First-principles data

r²SCAN predicts that SrCuAuP (P4/nmm) has a Cu NQCC (absolute value) of 8.01 MHz, a frequency of the uppermost Cu NQR line of 4.01 MHz, an electric field gradient V_zz at P of -1.26 ×10²¹ V/m² and a quadrupole asymmetry parameter for phosphorus of 0.00. r²SCAN predicts that RbAg2VO4 (I-42m) has an O NQCC (absolute value) of 2.16 MHz and a frequency of the uppermost O NQR line of 0.617 MHz. r2SCAN+U gives SrCaMnTiO6 (P21) a Ca NQCC (absolute value) of 1.45 MHz, a frequency of the uppermost Ca NQR line of 0.299 MHz, an electric field gradient V_zz at Mn of 0.103 ×10²¹ V/m², a quadrupole asymmetry parameter for manganese of 0.38, a Mn NQCC (absolute value) of 0.819 MHz and a frequency of the uppermost Mn NQR line of 0.239 MHz. r2SCAN+rVV10 gives Ce₃Pd₃Bi₄ (#220) a Bi NQCC (absolute value) of 306 MHz and a frequency of the uppermost Bi NQR line of 51.0 MHz.